r²SCAN run on O8 Ta1 Ti2 Y1 (C2/m) finished: EFG V_zz (Y) = 7.67 ×10²¹ V/m², EFG asymmetry parameter η at the Y site = 0.97, EFG V_zz (Ti) = 6.19 ×10²¹ V/m², EFG asymmetry parameter η at the Ti site = 0.32, Ti quadrupolar coupling constant C_Q (absolute value) = 36.9 MHz, highest nuclear quadrupole resonance frequency of titanium = 7.84 MHz
r²SCAN run on Mn5Ru3 (Pmmm) finished: reflectivity at 450 nm = 53 %, reflectivity at 550 nm = 50 %, reflectivity at 633 nm = 53 %, reflectivity at 650 nm = 54 %
r2SCAN+rVV10 shifted to the HSE06 gap run on C14H12BrN5O2 (P-1) finished: lowest photon energy with direct absorption coefficient α_dir ≥ 1 μm⁻¹ = 3.06 eV, theoretical optical absorption onset relative to E_g = 0.07 eV, lowest photon energy with direct absorption coefficient α_dir ≥ 10 μm⁻¹ = 3.17 eV, absorption coefficient at 589 nm from direct transitions = 0.00 per μm, η_max of an ideal 0.5 μm thick solar cell (direct transitions only) = 4.0 %
HSE06 run on Mg3 Mn1 O4 (Cmmm) finished: size of the largest magnetic moment inside any manganese atomic sphere = 4.22 Bohr magnetons
HSE06 run on C7H7IN2O3 (P-1) finished: theoretical direct gap E_g^dir = 2.38 eV, theoretical band gap including spin-orbit coupling = 2.35 eV, theoretical minimum vertical band gap in the presence of SOC = 2.37 eV
r²SCAN run on B2 Ba3 Pt7 (R-3m) finished: ρλ figure of merit along the worst transport axis = 45.1 ×10⁻¹⁶ Ω m²
r²SCAN run on Cu1 La3 O1 (Pnma) finished: imaginary part of the interband dielectric function at 3 eV = 5.0, imaginary part of the interband dielectric function at 5 eV = 5.0
r²SCAN run on PtCuAu2 (R3m) finished: reflectivity at 450 nm = 57 %, reflectivity at 550 nm = 63 %, reflectivity at 633 nm = 67 %, reflectivity at 650 nm = 68 %
HSE06 run on Cs3 Hf1 La3 S8 (R-3m) finished: theoretical band-gap energy = 3.0 eV
r²SCAN run on Ir1 Ni1 Ti1 Zn1 (I-4m2) finished: density of electronic states at ε_F = 0.34 per eV per atom
r²SCAN run on RuRh3Ga4 (P4/mmm) finished: imaginary part of the interband dielectric function at 0.5 eV = 16, imaginary part of the interband dielectric function at 0.75 eV = 20, imaginary part of the interband dielectric function at 1 eV = 20, imaginary part of the interband dielectric function at 1.25 eV = 19, imaginary part of the interband dielectric function at 1.5 eV = 17, imaginary part of the interband dielectric function at 2 eV = 16
r2SCAN+rVV10 run on Cd1 Ge1 S4 Tl2 (I-42m) finished: ΔH_f = -0.6 eV atom⁻¹
r2SCAN+rVV10 shifted to the HSE06 gap run on C16H20FeN14S2 (P-1) finished: zero-frequency electronic refractive index = 1.78, ion-clamped dielectric constant = 3.18, n(589 nm) = 1.82, optical birefringence (λ → ∞) = 0.251, birefringence value (Δn) at λ = 589 nm = 0.276, V_d = 28
r²SCAN run on Cu1 O6 Te1 Ti1 (C2/c) finished: effective hole mass m_h parallel to [10−1] = 5.7 m₀, valence-band hole effective mass at an angle of 29° to the reciprocal axis a* = 12 m₀, m_h* (∥ b) = 12 m₀
r²SCAN run on ordered Sr0.5Ca0.5Ge (Pmc2_1) finished: imaginary part of the interband dielectric function at 0.5 eV = 5.8, imaginary part of the interband dielectric function at 0.75 eV = 8.9, imaginary part of the interband dielectric function at 1 eV = 8.7, imaginary part of the interband dielectric function at 1.25 eV = 9.1, imaginary part of the interband dielectric function at 1.5 eV = 6.4, imaginary part of the interband dielectric function at 2 eV = 12
r²SCAN run on V6Mo5Ir (Immm) finished: imaginary part of the interband dielectric function at 0.5 eV = 104, imaginary part of the interband dielectric function at 0.75 eV = 52, imaginary part of the interband dielectric function at 1 eV = 47, imaginary part of the interband dielectric function at 1.25 eV = 41, imaginary part of the interband dielectric function at 1.5 eV = 34, imaginary part of the interband dielectric function at 2 eV = 30
r2SCAN+rVV10 shifted to the HSE06 gap run on Br6 Cs2 In1 Tl3 (C2/m) finished: zero-frequency electronic refractive index = 2.00, ion-clamped dielectric constant = 4.00, n(589 nm) = 2.09, optical birefringence (λ → ∞) = 0.010, birefringence value (Δn) at λ = 589 nm = 0.012, V_d = 13
r²SCAN run on Pr2InGe2 (P4/mbm) finished: density of electronic states at ε_F = 0.41 per eV per atom
r²SCAN run on Cu1 Ga2 Hf1 (P4/mmm) finished: ρλ figure of merit along the worst transport axis = 15.9 ×10⁻¹⁶ Ω m²
r²SCAN run on Au1 La2 Ru1 (P4/mmm) finished: ΔH_f = -0.5 eV atom⁻¹
r²SCAN run on CsCl-type LiAg (Pm-3m) finished: ΔH_f = -0.2 eV atom⁻¹
r²SCAN run on CoRh4Pt (P4/mmm) finished: saturation magnetization = 0.54 T, Fermi-level spin polarization = 8 %
r2SCAN+U run on F7 O5 V4 (P1) finished: Néel point = 34 K, molecular-field ordering temperature = 182 K, Curie-Weiss temperature θ_CW = 155 K, total magnon bandwidth W_mag = 197 meV, maximum magnon velocity = 5.1 km/s
r²SCAN run on Bi1 Ge1 La1 O5 (Pbca) finished: average electron effective mass = 0.59 m₀